Relaxed structures from a DFT study of S on Ge's site at the 90° Shockley partial in Ge (Fd-3m)

They can include metastable forms and reference structures, such as a clean host or a free molecule. Learned potentials proposed many of the starting structures, and made any amorphous part.

The defect in the dipole's cell (Ge575S, charge +1), relaxed in r2SCAN:
576
Lattice="19.6782 -19.7375 0.0104 21.9969 19.7375 -0.0297 0 0 16.0607" pbc="T T T"
Ge 20.497 -16.854 0.006
Ge 22.78 -16.017 0.009
Ge 22.689 -13.556 0.007
Ge 18.038 -12.745 0.008
Ge 24.969 -12.692 0.007
Ge 11.003 -10.307 0.012
Ge 18.015 -10.275 0.008
Ge 24.946 -10.247 0.006
Ge 20.339 -9.452 0.007
Ge 20.377 -6.988 0.011
Ge 27.272 -6.991 0.006
Ge 15.732 -6.163 0.003
Ge 22.703 -6.16 0.009
Ge 29.579 -6.204 0.031
Ge 8.616 -6.145 0.005
Ge 15.839 -3.692 0.006
Ge 22.818 -3.699 0.014
Ge 3.831 -2.877 0.013
Ge 18.213 -2.881 0.008
Ge 25.15 -2.867 0.01
Ge 18.535 -0.428 0.016
Ge 25.471 -0.419 -0.008
Ge 1.125 0.415 0.015
Ge 20.872 0.416 0.001
Ge 28.162 2.828 0.01
Ge 35.486 2.796 -0.011
Ge 7.67 2.92 -0.006
Ge 21.157 2.871 0.01
Ge 14.358 3.018 0.019
Ge 30.58 3.564 0.037
Ge 23.502 3.702 0.011
Ge 37.794 3.692 -0.021
Ge 16.662 3.762 0.006
Ge 30.638 6.074 0.014
Ge 16.723 6.199 0.004
Ge 23.613 6.165 0.005
Ge 32.984 6.92 -0.014
Ge 19.028 7.005 0
Ge 25.953 6.977 0.009
Ge 25.985 9.446 -0.002
Ge 19.05 9.455 -0.005
Ge 14.453 10.27 0.002
Ge 21.353 10.281 -0.01
Ge 28.319 10.257 0.004
Ge 14.423 12.709 0.017
Ge 21.317 12.741 -0.02
Ge 28.293 12.737 -0.01
Ge 23.622 13.565 -0.018
Ge 23.523 16.027 -0.025
Ge 29.628 -3.766 0.057
Ge 31.921 -2.982 0.149
Ge 3.491 -0.412 0.073
Ge 7.949 0.45 0.07
Ge 13.929 0.64 0.279
Ge 32.412 -0.644 0.76
Ge 11.607 0.648 1.308
Ge 34.756 -0.626 1.727
Ge 11.042 3.001 1.843
Ge 12.2 -6.086 1.942
Ge 12.237 -3.58 1.876
Ge 39.333 0.413 1.931
Ge 8.713 7.067 1.939
Ge 17.026 -16.858 2.001
Ge 19.325 -16.02 2.012
Ge 19.223 -13.56 2.012
Ge 26.12 -13.525 1.999
Ge 14.494 -12.801 2.013
Ge 21.528 -12.734 2.012
Ge 14.497 -10.303 2.007
Ge 21.497 -10.274 2.012
Ge 28.375 -10.248 1.985
Ge 16.836 -9.467 2.017
Ge 30.691 -9.5 2.005
Ge 9.838 -9.44 2.021
Ge 23.801 -9.439 2.014
Ge 30.688 -7.084 2.015
Ge 16.876 -6.986 2.023
Ge 23.833 -6.986 2.018
Ge 9.846 -6.929 2.009
Ge 19.221 -6.171 2.02
Ge 26.142 -6.167 2.011
Ge 5.037 -3.689 2.027
Ge 19.334 -3.702 2.028
Ge 26.236 -3.713 2.022
Ge 35.226 -3.013 1.99
Ge 21.683 -2.874 2.019
Ge 7.359 -2.827 2.039
Ge 14.683 -2.818 1.991
Ge 21.956 -0.415 2.022
Ge 28.744 -0.435 2.03
Ge 17.499 0.419 2.046
Ge 24.314 0.419 1.994
Ge 4.259 2.888 2.01
Ge 17.721 2.877 2.019
Ge 24.644 2.871 2.021
Ge 34.153 3.521 1.991
Ge 20.042 3.703 2.018
Ge 27.028 3.671 2.03
Ge 6.506 3.769 1.979
Ge 13.272 3.897 1.999
Ge 34.149 6.044 1.989
Ge 27.119 6.145 2.018
Ge 20.148 6.162 2.009
Ge 13.298 6.304 2.01
Ge 29.485 6.922 2.037
Ge 15.608 7.036 2.007
Ge 22.467 6.994 2.01
Ge 29.507 9.426 2.012
Ge 15.61 9.466 2.005
Ge 22.503 9.458 2.002
Ge 17.905 10.278 2
Ge 24.824 10.281 2.002
Ge 17.866 12.723 1.989
Ge 24.798 12.749 1.994
Ge 20.153 13.557 1.986
Ge 27.12 13.578 1.997
Ge 20.048 16.01 1.969
Ge 22.329 16.849 1.975
Ge 21.992 19.311 1.968
Ge 32.977 -6.293 2.082
Ge 32.973 -3.875 2.131
Ge 28.543 -2.904 2.055
Ge 15.183 -0.386 2.09
Ge 4.666 0.435 2.08
Ge 31.688 2.751 2.109
Ge 7.081 -0.355 2.193
Ge 31.031 0.357 2.454
Ge 11.746 -0.357 3.613
Ge 35.8 0.357 3.782
Ge 11.136 -2.767 3.912
Ge 38.194 -0.437 3.907
Ge 9.885 3.853 3.864
Ge 9.869 6.276 3.924
Ge 20.5 -16.851 4.019
Ge 22.783 -16.013 4.026
Ge 15.722 -13.583 4.013
Ge 22.682 -13.559 4.021
Ge 18.042 -12.751 4.018
Ge 24.971 -12.73 4.017
Ge 11.005 -10.304 4.024
Ge 18.018 -10.283 4.02
Ge 24.934 -10.284 4.017
Ge 20.339 -9.461 4.02
Ge 27.228 -9.468 4
Ge 13.334 -9.431 4.006
Ge 20.376 -6.997 4.023
Ge 27.232 -7.04 4.015
Ge 13.353 -6.926 3.985
Ge 29.541 -6.308 4.013
Ge 22.695 -6.166 4.023
Ge 8.686 -6.057 4.028
Ge 15.715 -6.133 4.028
Ge 29.566 -3.903 4.029
Ge 36.344 -3.775 4.017
Ge 15.793 -3.65 4.039
Ge 22.802 -3.707 4.026
Ge 8.673 -3.534 4.021
Ge 3.802 -2.886 4.021
Ge 18.187 -2.865 4.037
Ge 25.122 -2.882 4.024
Ge 3.462 -0.422 4.023
Ge 25.342 -0.423 4.03
Ge 1.129 0.422 3.987
Ge 27.653 0.384 4.024
Ge 35.486 2.822 3.963
Ge 14.294 2.909 3.986
Ge 21.16 2.875 4.03
Ge 7.618 3.017 4.014
Ge 16.608 3.707 4.02
Ge 23.504 3.706 4.025
Ge 37.805 3.686 3.976
Ge 16.7 6.161 4.014
Ge 23.619 6.174 4.019
Ge 32.994 6.925 4.006
Ge 19.01 6.979 4.015
Ge 25.961 6.993 4.018
Ge 12.16 7.066 4.017
Ge 19.039 9.433 4.005
Ge 12.155 9.483 4.021
Ge 26 9.47 4.011
Ge 14.472 10.229 4.028
Ge 21.342 10.27 4.008
Ge 28.342 10.294 4.013
Ge 14.461 12.647 4.047
Ge 21.308 12.73 3.996
Ge 28.341 12.792 4.003
Ge 16.726 13.518 4.007
Ge 23.611 13.555 3.997
Ge 23.503 16.015 3.985
Ge 18.909 16.846 3.979
Ge 31.799 -3.014 4.137
Ge 18.499 -0.41 4.102
Ge 14.042 0.445 4.072
Ge 20.864 0.419 4.061
Ge 28.155 2.819 4.061
Ge 30.598 3.585 4.141
Ge 30.639 6.086 4.078
Ge 8.045 0.628 4.298
Ge 31.216 -0.67 4.702
Ge 10.356 0.638 5.343
Ge 28.928 -0.646 5.817
Ge 34.943 -0.451 5.886
Ge 39.355 0.412 5.922
Ge 10.919 2.98 5.873
Ge 17.011 -16.863 6.02
Ge 19.315 -16.029 6.028
Ge 19.217 -13.567 6.03
Ge 26.116 -13.511 6.039
Ge 14.551 -12.741 6.022
Ge 21.522 -12.744 6.031
Ge 14.526 -10.263 6.011
Ge 21.488 -10.285 6.031
Ge 28.382 -10.26 6.003
Ge 23.791 -9.459 6.025
Ge 30.684 -9.467 6.035
Ge 9.839 -9.445 6.035
Ge 16.859 -9.448 6.025
Ge 16.892 -6.978 6.025
Ge 23.814 -7.01 6.031
Ge 30.682 -7.047 6.038
Ge 9.846 -6.939 6.033
Ge 19.233 -6.168 6.03
Ge 26.12 -6.206 6.022
Ge 12.195 -6.092 6.01
Ge 26.181 -3.769 6.033
Ge 5.015 -3.707 6.022
Ge 19.345 -3.705 6.034
Ge 12.226 -3.589 5.988
Ge 28.482 -3.026 6.014
Ge 21.69 -2.873 6.036
Ge 35.177 -2.925 5.993
Ge 7.319 -2.821 6.017
Ge 4.26 2.9 6.024
Ge 17.706 2.874 6.037
Ge 24.633 2.881 6.041
Ge 13.23 3.741 6.003
Ge 20.036 3.696 6.035
Ge 27.004 3.693 6.041
Ge 34.316 3.668 6.01
Ge 6.514 3.791 6.042
Ge 34.23 6.143 6.006
Ge 13.265 6.187 6.011
Ge 20.143 6.16 6.027
Ge 27.109 6.162 6.033
Ge 8.727 7.044 5.959
Ge 15.577 6.975 6.024
Ge 22.466 6.986 6.027
Ge 15.603 9.411 6.029
Ge 29.499 9.45 6.031
Ge 22.499 9.451 6.018
Ge 17.9 10.243 6.013
Ge 24.82 10.271 6.018
Ge 17.877 12.687 6
Ge 24.789 12.739 6.007
Ge 20.156 13.554 6.002
Ge 27.109 13.564 6.007
Ge 20.067 16.014 5.99
Ge 22.347 16.853 5.996
Ge 22.037 19.321 5.97
Ge 32.988 -6.291 6.051
Ge 32.968 -3.875 6.072
Ge 14.641 -2.816 6.074
Ge 6.794 -0.383 6.126
Ge 21.985 -0.419 6.059
Ge 4.486 0.43 6.061
Ge 17.333 0.427 6.117
Ge 24.313 0.428 6.053
Ge 31.994 2.804 6.112
Ge 29.465 6.959 6.056
Ge 14.903 -0.348 6.214
Ge 32.672 0.398 6.282
Ge 10.225 -0.39 7.623
Ge 10.854 -2.803 7.917
Ge 27.939 0.352 7.909
Ge 36.043 0.376 7.892
Ge 9.886 3.841 7.915
Ge 20.493 -16.854 8.041
Ge 22.778 -16.019 8.042
Ge 15.731 -13.566 8.036
Ge 22.687 -13.558 8.04
Ge 18.049 -12.738 8.041
Ge 24.968 -12.694 8.039
Ge 11.008 -10.3 8.043
Ge 18.019 -10.269 8.04
Ge 24.944 -10.249 8.036
Ge 13.345 -9.457 8.023
Ge 20.342 -9.45 8.04
Ge 27.247 -9.433 8.011
Ge 13.381 -6.967 8.002
Ge 20.377 -6.986 8.044
Ge 27.27 -6.992 8.028
Ge 15.736 -6.16 8.037
Ge 22.701 -6.162 8.041
Ge 29.58 -6.201 8.043
Ge 8.614 -6.144 8.037
Ge 29.622 -3.759 8.043
Ge 36.338 -3.796 7.975
Ge 8.529 -3.667 8.027
Ge 15.843 -3.689 8.042
Ge 22.809 -3.698 8.047
Ge 3.83 -2.876 8.047
Ge 18.219 -2.878 8.046
Ge 25.138 -2.874 8.037
Ge 25.524 -0.429 7.993
Ge 38.345 -0.435 7.964
Ge 28.207 2.818 8.005
Ge 35.525 2.813 8.014
Ge 7.667 2.92 8.026
Ge 21.159 2.871 8.048
Ge 37.824 3.705 8.015
Ge 16.66 3.763 8.041
Ge 30.655 6.074 8.042
Ge 16.721 6.199 8.04
Ge 23.612 6.164 8.04
Ge 9.861 6.265 7.969
Ge 33 6.931 8.014
Ge 12.16 7.041 8.013
Ge 19.026 7.006 8.033
Ge 25.952 6.975 8.043
Ge 25.983 9.447 8.032
Ge 12.156 9.464 8.02
Ge 19.049 9.455 8.029
Ge 14.467 10.23 8.032
Ge 21.352 10.284 8.024
Ge 28.316 10.263 8.037
Ge 14.453 12.653 8.039
Ge 21.316 12.743 8.016
Ge 28.291 12.742 8.022
Ge 16.729 13.505 7.996
Ge 23.621 13.568 8.016
Ge 23.522 16.03 8.011
Ge 18.907 16.835 7.991
Ge 31.941 -3.024 8.098
Ge 3.484 -0.412 8.11
Ge 18.547 -0.425 8.065
Ge 1.114 0.415 8.058
Ge 7.943 0.45 8.1
Ge 20.892 0.414 8.063
Ge 14.357 3.018 8.052
Ge 30.629 3.561 8.065
Ge 23.503 3.7 8.051
Ge 13.926 0.64 8.312
Ge 32.551 -0.677 8.47
Ge 11.603 0.648 9.339
Ge 34.777 -0.628 9.711
Ge 12.236 -3.58 9.907
Ge 11.04 3.001 9.874
Ge 17.029 -16.858 10.047
Ge 19.225 -13.559 10.047
Ge 26.12 -13.522 10.032
Ge 14.5 -12.801 10.044
Ge 21.53 -12.732 10.046
Ge 14.501 -10.302 10.039
Ge 21.501 -10.272 10.045
Ge 28.375 -10.242 10.017
Ge 30.685 -9.482 10.039
Ge 23.805 -9.436 10.046
Ge 30.682 -7.059 10.045
Ge 23.839 -6.983 10.048
Ge 9.846 -6.929 10.04
Ge 26.149 -6.164 10.038
Ge 12.2 -6.085 9.974
Ge 26.236 -3.712 10.045
Ge 35.245 -3.012 9.998
Ge 14.682 -2.818 10.024
Ge 28.798 -0.469 10.048
Ge 39.332 0.412 10.018
Ge 4.258 2.89 10.043
Ge 24.672 2.863 10.046
Ge 34.184 3.519 10.019
Ge 27.058 3.643 10.043
Ge 6.505 3.771 10.011
Ge 13.27 3.898 10.031
Ge 34.157 6.044 10.016
Ge 27.131 6.127 10.039
Ge 20.147 6.164 10.043
Ge 13.297 6.304 10.043
Ge 15.608 7.034 10.046
Ge 22.466 6.995 10.042
Ge 8.713 7.072 9.972
Ge 29.509 9.427 10.039
Ge 22.501 9.459 10.035
Ge 17.904 10.28 10.034
Ge 24.822 10.282 10.034
Ge 17.865 12.726 10.025
Ge 24.797 12.75 10.027
Ge 20.152 13.559 10.023
Ge 27.118 13.581 10.03
Ge 20.047 16.012 10.01
Ge 22.327 16.85 10.015
Ge 21.993 19.312 10.03
Ge 19.327 -16.019 10.051
Ge 16.84 -9.465 10.05
Ge 9.84 -9.44 10.052
Ge 16.881 -6.983 10.056
Ge 32.992 -6.337 10.077
Ge 19.228 -6.168 10.055
Ge 33.017 -3.933 10.065
Ge 5.034 -3.687 10.061
Ge 19.346 -3.698 10.066
Ge 21.702 -2.871 10.063
Ge 28.547 -2.917 10.05
Ge 7.357 -2.826 10.072
Ge 15.18 -0.386 10.123
Ge 22.032 -0.418 10.069
Ge 31.124 0.275 10.112
Ge 4.662 0.436 10.116
Ge 17.495 0.422 10.082
Ge 24.436 0.402 10.051
Ge 31.735 2.722 10.133
Ge 17.72 2.879 10.053
Ge 20.041 3.705 10.052
Ge 29.491 6.922 10.059
Ge 15.611 9.462 10.051
Ge 7.078 -0.355 10.226
Ge 11.742 -0.358 11.642
Ge 11.133 -2.767 11.942
Ge 35.657 0.311 11.88
Ge 9.885 3.856 11.895
Ge 15.712 -13.597 12.048
Ge 24.979 -12.714 12.049
Ge 24.949 -10.263 12.049
Ge 13.333 -9.434 12.037
Ge 27.245 -9.434 12.033
Ge 27.262 -6.995 12.048
Ge 13.353 -6.928 12.016
Ge 31.876 -3.053 12.034
S 32.067 -0.747 11.954
Ge 38.113 -0.438 11.97
Ge 1.134 0.425 12.037
Ge 35.463 2.791 12.009
Ge 14.293 2.908 12.016
Ge 7.619 3.019 12.044
Ge 23.518 3.7 12.048
Ge 37.785 3.67 12.015
Ge 23.624 6.168 12.044
Ge 9.87 6.28 11.955
Ge 32.997 6.916 12.034
Ge 19.009 6.983 12.046
Ge 25.968 6.982 12.04
Ge 12.158 7.073 12.047
Ge 19.038 9.437 12.038
Ge 26.004 9.462 12.035
Ge 21.341 10.271 12.04
Ge 28.344 10.291 12.04
Ge 21.306 12.731 12.031
Ge 28.341 12.79 12.031
Ge 16.716 13.527 12.04
Ge 23.609 13.555 12.031
Ge 23.5 16.014 12.022
Ge 18.894 16.855 12.015
Ge 20.505 -16.847 12.057
Ge 22.787 -16.005 12.06
Ge 22.69 -13.55 12.054
Ge 18.035 -12.756 12.052
Ge 11.007 -10.309 12.055
Ge 18.018 -10.286 12.052
Ge 20.342 -9.458 12.052
Ge 20.388 -6.992 12.056
Ge 22.713 -6.156 12.057
Ge 29.57 -6.223 12.051
Ge 8.685 -6.058 12.059
Ge 15.715 -6.134 12.06
Ge 29.579 -3.788 12.069
Ge 36.326 -3.767 12.05
Ge 15.794 -3.651 12.07
Ge 22.84 -3.696 12.066
Ge 8.672 -3.535 12.052
Ge 3.799 -2.886 12.056
Ge 18.19 -2.865 12.069
Ge 25.175 -2.865 12.071
Ge 3.465 -0.421 12.063
Ge 18.51 -0.411 12.127
Ge 25.53 -0.42 12.102
Ge 14.036 0.445 12.1
Ge 20.884 0.415 12.081
Ge 28.185 2.823 12.088
Ge 21.17 2.872 12.055
Ge 30.595 3.575 12.146
Ge 16.606 3.709 12.054
Ge 30.649 6.079 12.09
Ge 16.699 6.164 12.052
Ge 12.151 9.493 12.051
Ge 14.465 10.247 12.066
Ge 14.446 12.671 12.087
Ge 27.933 0.363 12.172
Ge 8.048 0.63 12.328
Ge 10.359 0.639 13.373
Ge 10.92 2.982 13.903
Ge 14.51 -10.288 14.042
Ge 28.384 -10.251 14.033
Ge 12.193 -6.095 14.039
Ge 12.224 -3.591 14.016
Ge 35.175 -2.894 14.034
Ge 7.32 -2.822 14.047
Ge 34.595 -0.475 13.964
Ge 39.32 0.404 13.958
Ge 34.244 3.587 14.045
Ge 13.231 3.743 14.031
Ge 34.188 6.087 14.041
Ge 13.265 6.189 14.038
Ge 8.73 7.052 13.988
Ge 22.502 9.448 14.045
Ge 17.895 10.248 14.045
Ge 24.824 10.267 14.044
Ge 17.867 12.693 14.033
Ge 24.792 12.735 14.035
Ge 20.148 13.556 14.034
Ge 27.111 13.561 14.036
Ge 20.05 16.016 14.024
Ge 22.334 16.852 14.029
Ge 22.016 19.319 14.006
Ge 17.003 -16.867 14.054
Ge 19.309 -16.029 14.061
Ge 19.218 -13.565 14.062
Ge 26.12 -13.506 14.07
Ge 14.519 -12.776 14.053
Ge 21.526 -12.735 14.062
Ge 21.5 -10.271 14.062
Ge 16.847 -9.462 14.055
Ge 30.682 -9.451 14.062
Ge 9.838 -9.45 14.063
Ge 23.808 -9.434 14.056
Ge 16.888 -6.988 14.055
Ge 23.851 -6.975 14.064
Ge 30.672 -7.027 14.073
Ge 9.845 -6.942 14.062
Ge 19.232 -6.172 14.059
Ge 32.956 -6.223 14.078
Ge 26.166 -6.146 14.062
Ge 32.95 -3.782 14.124
Ge 5.018 -3.709 14.052
Ge 19.351 -3.708 14.062
Ge 26.285 -3.69 14.079
Ge 21.701 -2.873 14.064
Ge 28.611 -2.861 14.101
Ge 14.637 -2.817 14.102
Ge 29.274 -0.467 14.146
Ge 22.008 -0.419 14.072
Ge 4.499 0.433 14.092
Ge 17.327 0.426 14.135
Ge 24.349 0.421 14.063
Ge 31.878 2.731 14.13
Ge 4.266 2.902 14.055
Ge 17.708 2.872 14.063
Ge 24.643 2.877 14.065
Ge 20.039 3.696 14.057
Ge 27.012 3.689 14.071
Ge 6.518 3.795 14.072
Ge 20.146 6.16 14.054
Ge 27.11 6.157 14.059
Ge 29.468 6.949 14.075
Ge 15.573 6.988 14.058
Ge 22.469 6.984 14.051
Ge 15.594 9.429 14.067
Ge 29.5 9.442 14.054
Ge 6.802 -0.383 14.156
Ge 14.899 -0.349 14.239
Ge 32.06 0.235 14.473
Ge 10.229 -0.39 15.653
Ge 10.855 -2.803 15.947
Ge 35.906 0.352 15.882
Ge 9.889 3.843 15.944
Ge 27.247 -9.431 16.043
Ge 13.377 -6.972 16.03
Ge 36.313 -3.794 16.018
Ge 38.25 -0.439 15.969
Ge 27.856 0.374 15.994
Ge 9.863 6.266 15.997
Ge 12.162 7.042 16.038
Ge 12.156 9.465 16.042
Ge 16.717 13.51 16.029
Ge 18.883 16.838 16.023
Ge 15.716 -13.578 16.065
Ge 13.339 -9.463 16.052
Ge 8.531 -3.668 16.056
